Calculated properties

PBEsol predicts that Sr₂RuNbO₆ (No. 87) has an electronic density of states near the Fermi level (within about 0.2 eV) of 0.341 states/eV per atom, a spin polarization P close to the Fermi level of -80.75 % and a maximum atom-resolved spin moment of 0.587 Bohr magnetons.

PET-OMat-S (machine-learned potential) predicts that AlInGa6Sb8 (F-43m) has a formation enthalpy of -0.13 eV per atom.

PBEsol gives BaSrNI (No. 160) a lattice parameter a of 4.054 Å, a cell length c of 24.03 Å, a crystallographic density Dx of 5.329 g/cc and an average nearest-neighbour interatomic distance of 2.881 Å.

GFN1-xTB (tight binding) gives ordered In₀.₆Al₀.₄P (No. 160) ((0001) plane strained biaxially by +1.2%) an average volume per atom of 24.7 Å3/atom.

RPBE gives SnMoS4 (P21/m) (-1% biaxial strain in the (001) plane) an electronic density of states near the Fermi level (within about 0.4 eV) of 0.238 states/eV per atom.

MACE-MPA-0 (machine-learned potential) gives yttrium orthoaluminate (No. 155) (under biaxial strain of +2% in the (0001) plane, other dimensions fixed) an energy difference ΔE with respect to the unstrained lattice of 12.49 meV atom⁻¹ and an average in-plane normal stress (+ tensile, − compressive) of 8.175 GPa.

PBE predicts that WSiO₄ (No. 119) has an average volume per atom of 17.6 Å3/atom.

r2SCAN predicts that NaSrMnF6 (C2/c) has a magnetic moment of 0.45 μ_B/atom.

PBE gives Ge₂SiN₄ (No. 74) ((001) plane strained biaxially by -3%) a computed minimum direct energy gap of 2.405 eV.

LDA predicts that FePtNi₆ (No. 123) has an electronic density of states near the Fermi level (within about 0.2 eV) of 1.324 states/eV per atom, a spin polarization P close to the Fermi level of -54.40 % and a maximum atom-resolved spin moment of 2.720 Bohr magnetons.

PBE predicts that NaTi₂O₃ (No. 164) ([112̄0] axis strained uniaxially by -1.2%) has an average volume per atom of 10.5 Å3/atom.

PBEsol gives CsCdAs3O6 (R3) a Voigt–Reuss–Hill shear modulus of 11.58 GPa, a Young's modulus (Voigt–Reuss–Hill average) of 30.17 GPa, a single-crystal elastic constant C11 of 32.91 GPa, a single-crystal elastic constant C12 of 17.63 GPa and a single-crystal elastic constant C13 of 16.39 GPa.

rigid-ion Morse (force field) gives Ba₂ZrTiO₆ (No. 123) (under biaxial strain of +1% in the (100) plane, other dimensions fixed) a lowest optical phonon frequency at Γ (imaginary shown as negative) of 100.4 cm⁻¹.

PBE+U predicts that TbGd2Pd (Pnma) has a formation enthalpy of -0.43 eV per atom.

PBEsol0 gives h-scandium mononitride (-3% axial strain along [0001] at fixed cross-section) a computed electronic band gap of 2.02 eV. In experiments on unstrained ScN (Fm-3m), the band gap is 0.9 eV.

PBEsol gives La₂ScRuO₆ (No. 123) (at 3 GPa) (remark: doubtful) a spin polarization P close to the Fermi level of -19.15 % and a maximum atom-resolved spin moment of 0.461 Bohr magnetons.